First-principles data

Calculations on a neutral copper interstitial (Cuᵢ) in Si₄C (Imm2) (in the carbon-rich limit, using a cell of 30 atoms) with MACE-MPA-0 (machine-learned potential) (remark: doubtful: it relaxed to a cell whose proportions differ from the given one's by over 8%) yield a formation energy of 1.63 eV. With r2SCAN+rVV10, we obtain for a neutral Ni-on-Fe antisite (next to 7 Fe, 4 Ga and 3 Ni) in Fe4NiGa2 (R-3m) (28-atom cell) a density of states within about 0.4 eV of the Fermi energy of 0.555 states/eV per atom, a near-EF spin polarization of -31.35 %, a total spin magnetic moment of the cell of 38.86 μ_B and a largest local spin magnetic moment μ_spin of 2.783 μ_B. With MS-B86bl, we obtain for ZrGe2 (P6222) (remark: doubtful: it includes the strain energy of another functional's geometry) a formation energy per atom of -0.61 eV atom⁻¹. Calculations on a (010) surface slab of RbCo₃O₆ (around 13 Å in thickness, indices relative to the ordered structure's axes, outermost Co exchanged for Ir) with N12 yield a net magnetic moment μ of 0.20 μB per atom. With GGA-PBEsol, we obtain for a neutral S vacancy (site 2 of 4) in MgZn5S4Se2 (P3m1) (36-atom cell, from the pure elements) a formation energy of 3.82 eV. With BLYP, we obtain for a substitutional silver impurity at the nickel site (Ag_Ni) in Ir₂CoNiAl₄ (P4/mmm) (site fraction 1/4) (remark: doubtful: it includes the strain energy of another functional's geometry) a substitution energy E_sub of 1.52 eV. With GGA-PBEsol, we obtain for Sn substituting for Si (site 3 of 3) in Ge3Si3C4 (C2) (1 in 15) a density of states within about 0.4 eV of the Fermi energy of 0.147 states/eV per atom. Calculations on CaHfNi2 (P4/mmm) with PET-OMat-S (machine-learned potential) yield a formation energy per atom of -0.32 eV atom⁻¹. Calculations on a substitutional zinc impurity at the copper site (Zn_Cu) (8-fold site) in Sr₅Cu₃ (Fmmm) (site fraction 1/12) with r2SCAN+rVV10 yield a substitution energy E_sub of -0.59 eV. With BLYP, we obtain for a substitutional ruthenium impurity at the rhodium site (Ru_Rh) in La₆RhCo (R-3) (site fraction 1/4) (remark: doubtful: it includes the strain energy of another functional's geometry) a substitution energy E_sub of 0.69 eV. With rMS-RPBEl, we obtain for CaMg₂AsSb (P3m1) a computed largest gap near EF of 1.245 eV and a computed HOMO-LUMO gap of 1.245 eV. Calculations on RuRh₂ (P-3m1) with GGA-PBEsol yield a density of states within about 0.4 eV of the Fermi energy of 1.105 states/eV per atom.